Simulation summary

bond-breaking step MoCl₅* → MoCl₄* + Cl* on aluminum-precovered molybdenum (110), 14.3 Al nm⁻², surface cell area 1.12 nm²
functional: harmonic transition-state theory on RPBE//rev-vdW-DF2
remark: may be too fast, as any rise to the separated fragments isn't counted
common logarithm of the reaction probability per molecule striking the surface from the gas at 300 °C: 0.0

pristine Cu(100), O atom (in CO; bonded to C) of reacted W(CO)6 (split into C5O5W (on Cu) and CO (on Cu)), at a coverage of 0.99/nm²
functional: PBEsol ΔSCF on r²SCAN+rVV10 geometries
remark: its lab check passed, but had no case like this; other products may be lower
binding energy of the O 1s photoemission line (zero at the Fermi level, calibrated using one measured line): 530.87 eV

otherwise clean Ge(111)-(2×2) with adatoms, reaction F* + H* → HF(g) (recombinative desorption) at an adatom and the nearest rest atom (Ge-F and Sn-H), 1.66 nm² surface cell
functional: r²SCAN+rVV10
remark: not checked against measurements
energy of reaction to the separated products: 0.78 eV
energy of reaction to the adsorbed products (desorption not included): 0.53 eV
desorption energy E_des (gaseous product): 0.24 eV

(101) face of α-cristobalite (SiO₂) bearing 4.9 single silanols (≡Si–OH) per square nanometre, reaction OH* + EtOH → OEt* + H2O (surface group's replacement), 1.63 nm² supercell
functional: transition-state theory on rev-vdW-DF2//r²SCAN+rVV10
remark: not checked against measurements
lg(r/s⁻¹) per vacant site for reaction from the gas phase at 100 °C and 1 Torr: -7.3
lg(r/s⁻¹) per vacant site for reaction from the gas phase at 200 °C and 1 Torr: -5.7
lg(r/s⁻¹) per vacant site for reaction from the gas phase at 300 °C and 1 Torr: -4.7
lg(r/s⁻¹) per vacant site for reaction from the gas phase at 400 °C and 1 Torr: -3.9
log10 surface reaction rate constant (s⁻¹, from the adsorbed state, 100 °C): -5.6
log10 surface reaction rate constant (s⁻¹, from the adsorbed state, 200 °C): -1.8

pristine Al(111), ordered monolayer of the phosphonic acid C6H6F9O3P (R-PO(OH)2 → RPO3H* + ½ H2, R = 1H,1H,2H,2H-perfluorohexyl), 3.63 molecules per square nanometre, with 1 in the computational cell
functional: rev-vdW-DF2
remark: not checked against measurements; a thicker slab binds a little more weakly
energy of reaction per attached molecule starting from the unfunctionalised substrate and the gas (negative if downhill): -2.93 eV
reaction energy per unit area relative to the uncoated surface and gas-phase molecules (negative = favorable): -10.6 eV/nm²

the reaction CHNH* → HCN* + H* on Pt(111)
functional: harmonic transition-state theory on optB88-vdW//rev-vdW-DF2
remark: the same calculation in rev-vdW-DF2 missed its lab check on barriers
log₁₀ of the forward rate constant k_f (s⁻¹) at 200 °C: 0.6
log₁₀ of the forward rate constant k_f (s⁻¹) at 300 °C: 2.8
log₁₀ of the forward rate constant k_f (s⁻¹) at 400 °C: 4.4
log₁₀(k_−1/s⁻¹), reverse step, per site with θ = 1 for each reacting adsorbate, T = 300 °C: 5.5

amorphous Ga-Zn-O with Ga:Zn = 1:2, O atom (bonded to 2 Ga and 1 Zn; 3.61 Å from the defect) at an O vacancy holding one H (charge +1; as H on metal; the missing O was bonded to 1 Ga and 3 Zn; nearest metals Ga at 1.8 Å, Zn at 2.3 Å, Zn at 2.4 Å, Zn at 2.5 Å and Zn at 3.6 Å)
functional: r2SCAN meta-GGA
remark: not checked against measurements; a learned potential made the glass; without the cell's charged background, about 0.2 eV higher per unit of positive charge; with the core hole its sign may differ
initial-state O 1s core-level shift (CLS) from the mean O binding energy in the defect-free film: 0.13 eV
initial-state O 1s core-level shift (CLS) from the same atom's binding energy in the pristine structure: 0.03 eV

OH⁻-induced splitting of GeH₂(SiH₃)-SiH₃ (SiGe model cluster) at its Ge–Si bond under aqueous conditions, 6 additional explicit water molecules, 1 M etchant, direct pathway without adduct formation
functional: B3LYP-D4/C-PCM
remark: this method missed its lab check; ωB97M-V's barriers for Ge and SiGe are far above those from measured etch rates
increase in Gibbs energy at 25 °C across the pair of points setting the barrier in ωB97M-V: 124.9 kJ/mol

amorphous Ga-Zn oxide (Ga:Zn = 5:1), O atom (bonded to 2 Ga and 2 Zn at 1.82 to 2.24 Å), defect-free, quenched sample 4
functional: r2SCAN meta-GGA
remark: such values missed their lab check; a learned potential made the glass
nuclear quadrupole coupling constant C_Q of ¹⁷O: 2.72 MHz
asymmetry parameter of the nuclear quadrupole interaction: 0.34

bixbyite In₂O₃ [Ia3̄, no. 206], complex formed by a Mg atom occupying an In lattice site and an Al atom occupying an In lattice site, charge 0, spin 1/2, on the In site with 6 O at a mean 2.18 Å and the In site with 6 O at a mean 2.19 Å, about C1 symmetry, nucleus: O with 1 Al at 1.97 Å and 2 In at 2.26 to 2.35 Å, with the most spin
functional: PBEsol on HSE06 geometries
remark: a lower, rearranged state exists
isotropic hyperfine parameter a for ¹⁷O: -22.6 MHz
¹⁷O dipolar hyperfine coupling T (A∥ = a_iso + 2T): -80.2 MHz
eQV_zz/h at the ¹⁷O nucleus: -7.35 MHz
spin density integrated over the atom's Voronoi cell: 0.542 electrons

bare Co(0001), surface Co atom (bonded to 9 Co, and to C of the adsorbate; 0.1 Å above the adsorbate-free surface's top heavy atom; one of 3 alike) beside the adsorbed product of the step GaMe3 → GaMe2* + Me*, coverage 1.19 per nm²
functional: PBEsol ΔSCF on r²SCAN+rVV10 geometries
remark: its lab check passed, but had no case like this; its calibration, in a metal, may not carry over; the product may have lower forms; about the mean of a spin-split line
binding energy of the Co 2p3/2 photoemission line (zero at the Fermi level, calibrated using one measured line): 778.20 eV

amorphous phase of In-Ga-Zn-O with 10:1:1 cation stoichiometry, O atom (bonded to 4 In at 2.15 to 2.24 Å), no defects, quench #5
functional: r2SCAN meta-GGA
remark: such values missed their lab check; a learned potential made the glass
nuclear quadrupole coupling constant C_Q of ¹⁷O: -1.17 MHz
asymmetry parameter of the nuclear quadrupole interaction: 0.61

amorphous In-Ga-O with In:Ga = 1:5, O atom (neighbours Ga at 1.90 Å (which has 4 O), Ga at 1.93 Å (4 O), Ga at 1.97 Å (4 O); 1.5 Å from the defect) at an O vacancy (charge +2; the missing O was bonded to 3 Ga; nearest metals Ga at 1.4 Å, Ga at 2.2 Å, Ga at 2.4 Å, Ga at 3.4 Å and Ga at 3.5 Å)
functional: LAK with a full core hole on r²SCAN geometries
remark: such values missed their lab check; a learned potential made the glass; the structure isn't a minimum in HSE06; includes a lasting rearrangement of the glass
E_onset(with defect) − E_onset(without defect) for the same atom's O K-edge absorption: 0.90 eV
shift in the center of gravity of the O K-edge absorption relative to the same atom without the defect: -0.19 eV

splitting of adsorbed C₂H₄ into adsorbed CH₂CH and one hydrogen adatom on the silicon-terminated (210) face of HfSi (axis lengths b < c < a)
functional: r²SCAN+rVV10//rev-vdW-DF2
remark: the same calculation in rev-vdW-DF2 missed its lab check
activation energy from the adsorbed reactant: 0.77 eV
transition-state energy relative to the gas-phase reactant: -0.12 eV

polar Pca2₁ HfO₂ containing Be on 3.12% of cation sites together with compensating O-site vacancies on 1.56% of O sites, film orientation (001), biaxial strain -2%, one Hf₃₁BeO₆₃ SQS, switching path: uniform, via tetragonal
functional: r²SCAN+rVV10
remark: the tetragonal structure is distorted
mean anion displacement relative to the cations: 0.561 angstrom
path-averaged effective charge of an anion: -2.03 e

gaseous LaF2, name: lanthanum difluoride
functional: binary-encounter-Bethe (BEB) theory on G0W0 levels//ωB97X-D3(BJ)
remark: not checked against measurements
total electron-impact ionization cross section at 50 eV: 7.89 Å²
total electron-impact ionization cross section at 70 eV: 8.36 Å²
total electron-impact ionization cross section at 100 eV: 8.26 Å²
total electron-impact ionization cross section at 200 eV: 6.85 Å²
total electron-impact ionization cross section at 500 eV: 4.22 Å²
total electron-impact ionization cross section at 1000 eV: 2.61 Å²

additional Cl atom in a-TiN, in one cell, at the highest saddle of the easiest endless path, with nearby atoms Ti 2.23, Ti 2.39, Ti 2.46, Ti 2.54, N 2.55, Ti 2.66, Ti 2.76 Å away, without zero-point energy
functional: r2SCAN meta-GGA
remark: not checked against measurements; the glass itself settled at a site, which makes this unsure; a site's energy may be too low, if the glass itself settled; a most stable site has a host atom moved to another place, and a lower one may have been missed; one hop may have a higher saddle; the chain of hops may not join up in DFT; for H in metallic glasses such barriers are mostly above the measured ones; a learned potential made the glass
E_a,diff: 4.65 eV

Ta₄N₅ [I4/m, no. 87], migration of the Na interstitial
functional: optB86b-vdW on r²SCAN geometries
remark: not checked against measurements; a lower path may be missing
energy barrier for migration parallel to [001]: 5.64 eV
upper bound on the 3D migration barrier: 5.74 eV
highest saddle-point energy along the Na diffusion path relative to bulk Na: 6.04 eV

decomposition of chemisorbed or physisorbed CH₃N to surface-bound CH₂N and H on Si/Ti-terminated Ti₅Si₃(0001)
functional: harmonic transition-state theory on RPBE//rev-vdW-DF2
remark: the program warned about an electronic state
log₁₀ of the forward rate constant k_f (s⁻¹) at 200 °C: 5.0
log₁₀ of the forward rate constant k_f (s⁻¹) at 300 °C: 6.4
log₁₀ of the forward rate constant k_f (s⁻¹) at 400 °C: 7.3
log₁₀(k_−1/s⁻¹), reverse step, per site with θ = 1 for each reacting adsorbate, T = 300 °C: 0.6

hexagonal GaN, complex formed by a Li atom occupying a Ga lattice site and a F atom occupying a N lattice site, charge 0, atom: F with 3 Ga at 2.11 to 2.16 Å and 1 Li at 2.23 Å, part of the defect
functional: r²SCAN ΔSCF
remark: such values missed their lab check, which had only other elements
F 1s core-level binding energy shift relative to substitutional F on the N site in charge state +2: -0.77 eV
F 1s initial-state CLS vs. F_N (q = +2): -0.96 eV
final-state component of the F 1s CLS (vs. F_N with q = +2): 0.19 eV

unsupported (010) nanosheet comprising 6 cationic layers of antipolar Pbca-HfO₂, 2 O replaced with 2 NH per face per 50 Å² surface unit cell, indices based on a 10.0 × 5.2 × 5.0 Å unit cell
functional: r²SCAN+rVV10
remark: not checked against measurements; sensitive to the arrangement of H; the k-mesh can miss a band edge
IP (average of both sides): 6.74 eV
electron affinity χ (two-surface average): 2.99 eV
theoretical band-gap energy (counting any surface states): 3.75 eV

bare Ir(111), ordered monolayer of the phosphonic acid C6H7O3P (R-PO(OH)2 → RPO3* + H2, R = phenyl), 5.24 molecules per nm², 2 per cell
functional: rev-vdW-DF2
average number of bonds to the surface: 3 per molecule
bond length ⟨r(O_mol–Ir_surf)⟩: 2.05 angstrom

aqueous reaction of water with the SiGe model cluster Si(GeH₃)₃-OH that breaks the Si–O bond, neat H₂O, associative path, 3 added explicit H₂O
functional: PBE0-D3(BJ)/SMD//B3LYP-D4
remark: this method missed its lab check; in ωB97M-V/SMD it lies below a neighboring minimum, so is no barrier from that side
relative Gibbs energy of TS2 (Si-O cleavage and H transfer, 25 °C, separated reactants = 0): 75.9 kJ/mol

cubic ZnS (F-43m) with Cl at 1.56% of the S positions and a dopant density of 4.0 × 10²⁰ /cm³, neutral dopants in a periodic supercell, undoped r2SCAN lattice parameters, without SOC
functional: LAK on r²SCAN geometries
remark: not checked against measurements
dopant-induced VB edge shift (host-core reference): -0.023 eV
VBM spectral weight: 97 %
Cl character at the top of the valence band: 0.2 %
CBM energy of the doped crystal relative to the pristine CBM, after alignment at the host cores: -0.059 eV
CBM spectral weight: 98 %
Cl share of the CB edge: 1.2 %